Computed values

formula, case, theory, remark, mean M–(μ_3-O) bond distance on the face with the higher vacuum energy level [Å], average Bader charge of O bonded to 3 cations at the surface with the higher vacuum level [e], mean M–(μ_4-O) bond distance on the face with the higher vacuum energy level [Å], average Bader charge of O bonded to 4 cations at the surface with the higher vacuum level [e], avg. bond length of H2O bound to 1 cation (higher-E_vac face) [Å], average Bader charge of H2O bonded to 1 cation on the surface with the higher vacuum level [e]
"t-HfO2 (101) slab in vacuum (P42/nmc, 5 cation layers)", "indexed with a = 3.6 Å, b = 3.6 Å, c = 5.2 Å, coverage of 4 HF per 45 Å² on each surface", r2SCAN+rVV10, not checked against measurements; it may have no barrier to the lower form; sensitive to the arrangement of H; only metastable, 2.09, -1.30, 2.20, -1.34, 2.34, 0.04